DFT results

RuSi (ruthenium monosilicide) in Pm-3m, dissolved Mn, chemical potentials bounded by the elemental phases or spontaneous vacancy formation, competing compounds not considered | optB86b-vdW on r2SCAN geometries (remark: the same calculation in r2SCAN missed its lab check; may not be converged with the cell's size; this route is in doubt) | equilibrium activation energy for diffusion by the Si vacancy mechanism, relative to its most stable site (Ru-rich limit): 3.24 eV | Q (V_Si mechanism, equilibrium, Si-rich, from the most stable site): 5.04 eV
IrSi (iridium monosilicide) in Pnma, dissolved In, chemical potentials bounded by the elemental phases or spontaneous vacancy formation, competing compounds not considered | optB86b-vdW on r2SCAN geometries (remark: the same calculation in r2SCAN missed its lab check; this route is in doubt) | equilibrium activation energy for diffusion by the Si vacancy mechanism, relative to its most stable site (Ir-rich limit): 3.22 eV | Q (V_Si mechanism, equilibrium, Si-rich, from the most stable site): 5.99 eV